With r2SCAN, we obtain for an O atom (bonded to 2 Ga and 1 Zn; 3.29 Å from the defect) at an O vacancy holding one H (charge -1; as H on metal; the missing O was bonded to 1 In, 1 Ga and 1 Zn; nearest metals Ga at 1.8 Å, Zn at 1.9 Å, In at 2.6 Å, Ga at 2.8 Å and Ga at 3.4 Å) in low-density a-InGaZnO₄ model with ρ = 5.53 g·cm⁻³ (remark: such values missed their lab check; a learned potential made the glass; metals trap two of the electrons, and in HSE06 such forms are almost never as stable as charge +1) a C_Q(¹⁷O) of -4.75 MHz and a η (EFG) of 0.85.